Simulation summary

* zinc-blende AlAs, defect pair of the As vacancy and C incorporated on the As sublattice, ground-state configuration in each charge state: DD-r2SCAN (remark: not checked against measurements) minimum eigenvalue of the elastic dipole tensor P(q = +2), electron chemical potential at the VBM (positive for a defect that expands the host) -8.1 eV, middle eigenvalue of the elastic dipole tensor, charge state +2, E<sub>F</sub> at the valence band maximum (positive for lattice expansion) -7.3 eV, most positive principal value of the elastic dipole tensor for charge state +2, Fermi level pinned at the VBM (positive for an expansive defect) -2.9 eV
* β-Si<sub>3</sub>N<sub>4</sub> in P6<sub>3</sub>/m, Rh at an interstitial site, ground-state configuration in each charge state: DD-r2SCAN (remark: not checked against measurements) minimum eigenvalue of the elastic dipole tensor P(q = -1), electron chemical potential at the VBM (positive for a defect that expands the host) -0.6 eV, middle eigenvalue of the elastic dipole tensor, charge state -1, E<sub>F</sub> at the valence band maximum (positive for lattice expansion) 1.9 eV, most positive principal value of the elastic dipole tensor for charge state -1, Fermi level pinned at the VBM (positive for an expansive defect) 12.7 eV